DFT results

| Crystal | Space group | System | Theory | Remark | Result | measured |
|---|---|---|---|---|---|---|
| MnO(OH) | P21 | transition: Curie | r²SCAN+U fit to orders, Monte Carlo | - | TC from Jij fitted to energies of spin configurations 118 K | - |
| PtKIO₆ | P312, #149 | - | G0W0 with spin-orbit coupling | - | calculated VBM–CBM gap 4.12 eV | - |
| K2O2 | Cmce | - | HSE06 | - | calculated minimum direct band gap 4.23 eV | - |
| Co₅NbO₈ (cobalt niobium oxide) | R-3m, #166 | - | r2SCAN | - | volume per atom 10.7 Å³ per atom | - |
| Sr₂SiSe₄ | Ama2, #40 | - | DD-RSH-CAM with spin-orbit coupling | - | calculated VBM–CBM gap 4.02 eV | - |
| SnI₄O₁₂ | P-1, #2 | - | r²SCAN+rVV10 | - | D_calc 5.21 g/cm^3; formation energy with respect to competing phases 4 meV atom⁻¹; atomisation energy per atom 3.14 eV atom⁻¹ | - |
| NaZn₂AlS₄ (sodium zinc aluminum sulfide) | I-4, #82 | - | r2SCAN | - | magnetic moment 0.00 μB per atom | - |
| rock-salt YTe | Fm-3m, #225 | - | PBE | - | D_calc 6.13 g/cm^3; formation energy with respect to competing phases 38 meV atom⁻¹; atomisation energy per atom 4.62 eV atom⁻¹; DOS(EF) 0.61 per eV per atom | - |
| LiCaVO₄ (lithium calcium vanadium oxide) | I2₁2₁2₁, #24 | - | r²SCANh | - | Eg (r2SCANh) 4.88 eV; Eg,dir − Eg (r2SCANh) 0.05 eV | - |
| Tb-Pd-In compound TbPd₄In₃ | P4/mmm, #123 | - | PBE | 4f levels left out | calculated VBM–CBM gap 0.00 eV | - |
| Ca₂BiO₆As | Cmcm, #63 | - | r2SCAN | - | D_calc 4.67 g/cm^3; atomisation energy per atom 4.89 eV atom⁻¹ | - |
| Pr3S3I2Cl | P-3 | - | PBE | - | volume per atom 39.0 Å³ per atom | - |
| Tl3TaSe4 | I-43m | - | PBEsol | - | magnetic moment 0.00 μB per atom | - |
| LiCrTiO₄ (lithium chromium titanium oxide) | Imma, #74 | element: Li | r²SCAN+U | - | average binding energy of interstitial Li 1.33 eV atom⁻¹; average Li intercalation voltage 1.33 V; volumetric swelling on lithium uptake 1.2 %; incorporated Li content x (atoms/f.u.) 1; decomposition energy after filling with lithium (negative if stable) 42 meV atom⁻¹ | - |
| CuMnCrO4 | P4122 | - | r²SCAN+U | - | magnetic moment 0.86 μB per atom | - |
| Cr2(BO3)F3 | P2/c | - | r²SCAN+U | - | D_calc 4.23 g/cm^3; formation energy with respect to competing phases 18 meV atom⁻¹ | - |
| Pt4Sn6As3Te3 | R3 | - | r2SCAN | - | upper d-band edge (occupied states) -2.76 eV | - |
| Mn-Ni-Al compound Mn₃Ni₄Al | I4/mmm, #139 | - | PBEsol | - | max. atomic moment 2.92 μB; volume magnetization μ0M 0.52 T; absolute DOS spin polarization at EF 77 %; ferromagnetic stabilization energy relative to the lowest competing magnetic order -198 meV per magnetic atom | - |
| ScNbO₃ (scandium niobium oxide) | Imm2, #44 | - | r2SCAN | - | D_calc 5.22 g/cm^3; atomisation energy per atom 6.97 eV atom⁻¹ | - |
| Cs₂TeCl₄F₂ | I4/mmm, #139 | - | the RPA on the volume (on PBEsol's orbitals) | - | RPA equilibrium volume 29.22 Å³ per atom | - |
| Ho-Mg-Rh-Au compound Ho₃Mg₃RhAu₂ | P-62m, #189 | - | r2SCAN | - | formation enthalpy -0.71 eV atom⁻¹ | - |
| Sr₃Mn₄Rh₂As₆ (strontium manganese rhodium arsenide) | I4/mmm, #139 | - | r2SCAN | - | D_calc 5.94 g/cm^3; formation energy with respect to competing phases 9 meV atom⁻¹; atomisation energy per atom 4.00 eV atom⁻¹; DOS(EF) 0.33 per eV per atom | - |
| ScTa₃S₆ (scandium tantalum sulfide) | P6₃22, #182 | - | r2SCAN | - | volume per atom 18.8 Å³ per atom | - |
| Ba₂CrWO₆ (barium chromium tungsten oxide) | I4/mmm, #139 | - | r²SCAN+U | - | formation enthalpy -2.75 eV atom⁻¹ | - |
| rammelsbergite (NiAs2) | Pnnm | - | PBE | - | D_calc 6.92 g/cm^3; formation energy with respect to competing phases -36 meV atom⁻¹; atomisation energy per atom 3.82 eV atom⁻¹; DOS(EF) 0.46 per eV per atom | density 7.1 g/cm³ (rammelsbergite, specific gravity of natural mineral, ±0.1) |
| RhSeCl | P-3m1 | - | r²SCAN+rVV10 | - | formation enthalpy -0.76 eV atom⁻¹ | - |
| eta-Ni₃Ti | P6₃/mmc, #194 | - | PBEsol | - | formation enthalpy -0.51 eV atom⁻¹ | formation enthalpy -33.5 kcal/mol (hexagonal, 298 K) |
| TiV4SiSb2 | I4/mcm | - | r2SCAN | - | max. atomic moment 1.42 μB; volume magnetization μ0M 0.00 T; absolute DOS spin polarization at EF 0.0 %; ferromagnetic stabilization energy relative to the lowest competing magnetic order -41 meV per magnetic atom | - |
| Rb₂S (rubidium sulfide) | Pnma, #62 | - | evGW0 from PBE | - | Eg^dir (evGW₀) 4.11 eV | - |
| AgCd | R-3 | - | r2SCAN | - | D_calc 9.16 g/cm^3; formation energy with respect to competing phases 99 meV atom⁻¹; atomisation energy per atom 1.94 eV atom⁻¹; DOS(EF) 0.24 per eV per atom | - |
| Br2O3 | P1 | compare: elements | PBEsol | - | volume V from the PBE functional revised for solids (PBEsol) 21.91 Å³ per atom; formation energy calculated with the PBEsol functional 0.190 eV atom⁻¹ | - |
| LiAlGe (lithium aluminum germanide) | F-43m, #216 | - | PBE | - | formation enthalpy -0.30 eV atom⁻¹ | - |